tin ditelluride (space group No. 186), sulfur substituting for tellurium (site 1 of 2), 1/16 substitution
functional: r2SCAN+rVV10
substitution energy: -0.34 eV